Simulation summary

ordered Sn0.5Ge0.5SSe (space group C2/m, no. 12), neutral missing selenium atom (VSe), 36-atom cell / vdW-DF-cx / theoretical E_gap (HOMO-LUMO): 0.000 eV
RuNiSi2 (space group P21, no. 4), neutral missing ruthenium atom (VRu), 32-atom cell / DFT (LDA) / theoretical E_gap (HOMO-LUMO): 0.000 eV
Al2GaNP2 (space group P3m1) / PBE+D3 / theoretical E_gap (HOMO-LUMO): 0.000 eV
ordered In0.5Ga0.5P0.5As0.5 (space group P3m1, no. 156), neutral gallium on the arsenic site (GaAs), 36-atom cell / DFT (LDA) / theoretical E_gap (HOMO-LUMO): 0.000 eV
ordered Ge0.75Si0.25 (space group C2/m, no. 12), bismuth substitutional on germanium (BiGe) (site 3 of 3), 16.7% Bi / mBJ / theoretical E_gap (HOMO-LUMO): 0.000 eV
MoO2Br2, chlorine substitutional on oxygen (ClO) (site 2 of 2) in a sheet, 25% Cl / HSEsol / theoretical E_gap (HOMO-LUMO): 1.000 eV / total spin magnetic moment of the cell: 1 μ_B / maximum local spin moment: 0.764 μ_B
ordered W0.5Mo0.5STe (space group P3m1, no. 156), vanadium substitutional on tungsten, 1 in 4 / DFT (LDA) / theoretical E_gap (HOMO-LUMO): 0.000 eV
WMo3S5Se3 (space group Cm), Sb substituting for Mo (site 1 of 3), 1 in 6 / rev-vdW-DF2 / theoretical E_gap (HOMO-LUMO): 0.000 eV
ordered Sn0.5Ge0.5S0.5Se1.5 (space group P3m1, no. 156) / PBE+D3(BJ) / theoretical E_gap (HOMO-LUMO): 0.116 eV
B1 ScN, oxygen substitutional on nitrogen (ON), 1 in 16 / DFT (PBE) / theoretical E_gap (HOMO-LUMO): 0.000 eV
BeCdHgSe3 (space group P3m1, no. 156), aluminum substitutional on beryllium (AlBe), 1 in 4 / DFT (PBEsol) / theoretical E_gap (HOMO-LUMO): 0.000 eV
ordered Si0.5Ge0.5 (space group R3m, no. 160), neutral missing germanium atom (VGe) (site 1 of 4), 32-atom cell / MS2 / theoretical E_gap (HOMO-LUMO): 0.000 eV
GaAlSb2 (space group Cm), under -1.5% of biaxial strain in the (11-20) plane / DFT (PBE) / theoretical E_gap (HOMO-LUMO): 0.063 eV
nevskite (BiSe) / hybrid DFT (HSE06) / theoretical E_gap (HOMO-LUMO): 0.136 eV
GaAlNP (space group P3m1), Sn substituting for Ga (next to 4 N), 1 in 8 / DFT (PBEsol) / theoretical E_gap (HOMO-LUMO): 0.000 eV
TaNb2P3 (space group Cm, no. 8), neutral missing niobium atom (VNb) (site 2 of 4), 36-atom cell / WC / theoretical E_gap (HOMO-LUMO): 0.000 eV
SnO, arsenic substitutional on oxygen (AsO) in a sheet, 25% As / DFT (r2SCAN) / theoretical E_gap (HOMO-LUMO): 0.000 eV
WMoS2Se2 (space group Pm), N substituting for S (site 3 of 4), 12.5% N / hybrid DFT (HSE06) (remark: doubtful: the step to a band edge, which was taken from another method's bands, may not hold here) / theoretical E_gap (HOMO-LUMO): 0.000 eV
TiSn3Se8 (space group P-3m1, no. 164), neutral copper at an interstitial site (Cu_{i}), 36-atom cell / vdW-DF-cx / theoretical E_gap (HOMO-LUMO): 0.000 eV
CaCd5O6 (space group C2/m, no. 12), sulfur substitutional on oxygen (SO) (next to 2 Ca and 4 Cd), 1 in 12 / DFT (PBE) / theoretical E_gap (HOMO-LUMO): 0.026 eV
In4P3As (space group R3m), Pb substituting for In (site 3 of 4), 1 in 16 / WC / theoretical E_gap (HOMO-LUMO): 0.000 eV
Ge6Si25P (space group P1, no. 1) / GFN1-xTB (tight binding) / theoretical E_gap (HOMO-LUMO): 0.000 eV
CuFeMn2O6 (space group R3, no. 146) / DFT (PBEsol) / theoretical E_gap (HOMO-LUMO): 0.185 eV
SnZrS2Se2 (space group P3m1, no. 156), niobium substitutional on tin (NbSn), 1 in 4 / vdW-DF2 (remark: doubtful: the moment doesn't fit the electron count, so bands are partly filled on this k-mesh) / theoretical E_gap (HOMO-LUMO): 0.000 eV
LiNbO2 (space group Cmcm), N substituting for O, under -1% of biaxial strain in the (11-20) plane, 6.25% N / DFT (PBE) / theoretical E_gap (HOMO-LUMO): 0.000 eV
K4ZnP2 (space group R-3m, no. 166), neutral missing phosphorus atom (VP), under +1% of biaxial strain in the (0001) plane, 28-atom cell / PBE0 / theoretical E_gap (HOMO-LUMO): 1.057 eV / maximum local spin moment: 0.063 μ_B
SnMoS4 (space group P-6m2, no. 187), bismuth substitutional on tin (BiSn), under -2% of biaxial strain in the (0001) plane, 1 in 4 / PBE+D3(BJ) / theoretical E_gap (HOMO-LUMO): 0.000 eV
ordered Al0.5Ga1.5BP3 (space group Pm, no. 6), neutral phosphorus on the gallium site (PGa) (site 3 of 3), 24-atom cell / DFT (PBEsol) / theoretical E_gap (HOMO-LUMO): 0.000 eV
ordered Hf0.5Ti0.5O2 (space group Pmn21, no. 31), neutral missing hafnium atom (VHf), 24-atom cell / hybrid DFT (HSE06) / theoretical E_gap (HOMO-LUMO): 2.399 eV / total spin magnetic moment of the cell: 4 μ_B / maximum local spin moment: 0.917 μ_B
InGaN2 (space group P3m1), neutral Ga vacancy (site 1 of 2), 32-atom cell / HSE06+D3(BJ) / theoretical E_gap (HOMO-LUMO): 0.933 eV / total spin magnetic moment of the cell: 2.998 μ_B / maximum local spin moment: 0.591 μ_B
ordered Mg0.25Cd0.25Zn0.5O (space group P3m1, no. 156), neutral hydrogen at an interstitial site (H_{i}), 48-atom cell / DFT (PBE) / theoretical E_gap (HOMO-LUMO): 0.000 eV
Cd2HgS3 (space group P3m1, no. 156), selenium substitutional on sulfur (SeS) (site 3 of 6), 1 in 18 / DFT (PBEsol) / theoretical E_gap (HOMO-LUMO): 0.181 eV